vdW-DF-cx predicts that a neutral tellurium monovacancy (V(Te)) (site 2 of 2) in Se4 Ta2 Te2 W1 (P3m1, #156) (36-atom supercell) (remark: doubtful: the cells may differ in a second way, such as a distortion that only some of them made, so their differences needn't come from the stated change) has a density of states within about 0.4 eV of the Fermi level of 0.516 states/eV per atom.